{"compound": "tetragonal Au4CaCd2", "space_group": "I4/mmm", "system": "platinum replacing gold (Pt(Au)), 1 in every 16 substituted", "method": "DFT (r2SCAN)", "ΔE_sub [eV]": -0.12}